hexagonal GaN, N-Al pair (N_i–Al_Ga), lowest-energy configuration for each charge state by HSE06 (remark: not checked against measurements) => ε(0/-1) − E_VBM at ΔV/V = -1.5% (hydrostatic) 2.407 eV, ε(0/-1) − E_VBM at ΔV/V = +1.5% (hydrostatic) 2.390 eV, CTL (0/-1) referenced to the valence band edge, -2% in-plane biaxial strain on (001) 2.498 eV, ε(0/-1) − E_VBM for the lowest-energy orientation under [100] uniaxial stress at -1% strain 2.382 eV, ε(0/-1) − E_VBM for the lowest-energy orientation under [100] uniaxial stress at +1% strain 2.347 eV
ordered Hf0.5Zr0.5O2 in Pc, Ti-N pair (Ti_Hf–N_O), chemically ordered alloy, most stable configuration at every charge state by HSE06 (remark: not checked against measurements) => ε(+3/+1) − E_VBM at ΔV/V = -1.5% (hydrostatic) 2.019 eV, ε(+3/+1) − E_VBM at ΔV/V = +1.5% (hydrostatic) 2.072 eV, CTL (+3/+1) referenced to the valence band edge, -2% in-plane biaxial strain on (001) 1.961 eV, CTL (+3/+1) referenced to the valence band edge, +2% in-plane biaxial strain on (001) 2.117 eV, Fermi level above EV at which the stable charge state changes between +3 and +1, at -1% strain under uniaxial stress along [100] 2.008 eV, Fermi level above EV at which the stable charge state changes between +3 and +1, at +1% strain under uniaxial stress along [100] 2.076 eV
monoclinic HfO2 in P21/c, S-Nb pair (S_O–Nb_Hf), lowest-energy configuration for each charge state by HSE06 (remark: the supercell may bias an open shell's anisotropy; its two charges lie on unlike sites or axes; not checked against measurements) => ε(+1/0) − E_VBM at ΔV/V = -1.5% (hydrostatic) 3.685 eV, ε(+1/0) − E_VBM at ΔV/V = +1.5% (hydrostatic) 3.604 eV, CTL (+1/0) referenced to the valence band edge, -2% in-plane biaxial strain on (001) 3.808 eV, CTL (+1/0) referenced to the valence band edge, +2% in-plane biaxial strain on (001) 3.529 eV, Fermi level above EV at which the stable charge state changes between +1 and 0, at -1% strain under uniaxial stress along [100] 3.693 eV, Fermi level above EV at which the stable charge state changes between +1 and 0, at +1% strain under uniaxial stress along [100] 3.583 eV